PBE predicts that neutral H_i in elemental silicon (Si) (No. 206) (supercell size: 32 atoms, reference: pure elements) has a formation enthalpy of 0.67 eV.

PET-OMAD-S (machine-learned potential) gives a neutral W vacancy (site 1 of 2) in NbW2MoS8 (P3m1) (36-atom cell, from the pure elements) (remark: doubtful: it includes the strain energy of another functional's geometry) a formation enthalpy of 6.07 eV.

SevenNet-0 (machine-learned potential) predicts that neutral O_i in hafnium dioxide (HfO2) (No. 61) (24-atom cell, O-rich growth conditions) has a formation enthalpy of 1.29 eV.

PBEsol gives a neutral Sn vacancy (site 1 of 5) in Sn5SiGe6 (P3m1) (36-atom cell, from the pure elements) a formation enthalpy of 2.20 eV.

PBE+D3(BJ) gives neutral Al_i in ordered AgAl0.5Ga0.5Te2 (No. 82) (supercell size: 32 atoms, reference: pure elements) (remark: doubtful: it includes the strain energy of another functional's geometry) a formation enthalpy of 0.83 eV.

PBE+D3(BJ) gives neutral Al_i in ordered In0.75Al0.25Sb (No. 156) (supercell size: 32 atoms, reference: pure elements) (remark: doubtful: it includes the strain energy of another functional's geometry) a formation enthalpy of 1.27 eV.

PET-OMat-S (machine-learned potential) gives neutral Ga_Al in AlGa2As3 (No. 44) (supercell size: 30 atoms, reference: pure elements) a formation enthalpy of 0.29 eV.

optB88-vdW gives a neutral Bi vacancy (site 3 of 3) in nevskite (BiSe) (P-3m1) (36-atom cell, Bi-rich) (remark: doubtful: it includes the strain energy of another functional's geometry) a formation enthalpy of 1.79 eV.

TPSS predicts that a neutral Al vacancy (site 2 of 5) in GaAl5N6 (Cm) (36-atom cell, from the pure elements) (remark: doubtful: it includes the strain energy of another functional's geometry) has a formation enthalpy of 9.10 eV.

PBE predicts that neutral V_O (site 2 of 4) in ordered Sn0.5Ge0.25Si0.25O2 (No. 35) (supercell size: 24 atoms, reference: pure elements) has a formation enthalpy of 3.66 eV.

PET-OMat-S (machine-learned potential) gives neutral H_i in Cr2Ta (No. 194) (36-atom cell, Ta-rich growth conditions) a formation enthalpy of 0.09 eV.

PBEsol gives neutral V_Si in LuYSi2O7 (No. 5) (supercell size: 33 atoms, reference: pure elements) a formation enthalpy of 16.03 eV.

PET-OMat-S (machine-learned potential) predicts that neutral V_Cl in Bi2LuO4Cl (No. 123) (supercell size: 32 atoms, reference: pure elements) has a formation enthalpy of 3.04 eV.

PET-MAD-S 1.6 (machine-learned potential) gives neutral V_Mg (next to 1 Se and 3 Te) in ordered MgSe0.5Te0.5 (No. 31) (supercell size: 32 atoms, reference: pure elements) a formation enthalpy of 3.88 eV.

TPSS predicts that neutral Si_Pt in PtZrSi (No. 62) (supercell size: 24 atoms, reference: pure elements) (remark: doubtful: it includes the strain energy of another functional's geometry) has a formation enthalpy of 2.10 eV.

PBEsol gives a neutral P-on-Mn antisite in MnFeP2 (Pmn21) (32-atom cell, from the pure elements) a formation enthalpy of 3.45 eV.

SevenNet-0 (machine-learned potential) predicts that neutral V_Al in B2 cobalt monoaluminide (32-atom cell, Al-rich growth conditions) has a formation enthalpy of 3.34 eV.

PBE predicts that a neutral Si interstitial in HfTi3Si4 (Pm) (32-atom cell, from the pure elements) (remark: doubtful: it includes the strain energy of another functional's geometry) has a formation enthalpy of 4.19 eV.

PBEsol gives neutral V_Sb in SbFeO3 (No. 161) (supercell size: 30 atoms, reference: pure elements) a formation enthalpy of 2.86 eV.

PBEsol gives neutral As_i in ordered In0.8Al0.2P0.8As0.2 (No. 8) (supercell size: 30 atoms, reference: pure elements) a formation enthalpy of 2.12 eV.

PBE predicts that a neutral Al vacancy (site 1 of 2) in BaSrAl2As2 (Pm) (24-atom cell, from the pure elements) (remark: doubtful: it includes the strain energy of another functional's geometry) has a formation enthalpy of -0.41 eV.

TPSS predicts that neutral V_Se (site 2 of 4) in GeSb2Se4 (No. 160) (supercell size: 28 atoms, reference: pure elements) (remark: doubtful: it includes the strain energy of another functional's geometry) has a formation enthalpy of 1.54 eV.

PBE+D3(BJ) gives neutral V_W in ordered W0.5Mo0.5SeTe (No. 156) (supercell size: 24 atoms, reference: pure elements) a formation enthalpy of 3.32 eV.

LAK predicts that a neutral O interstitial in cristobalite-type BPO4 (I-4) (48-atom cell, from the pure elements) (remark: doubtful: it includes the strain energy of another functional's geometry) has a formation enthalpy of 2.87 eV.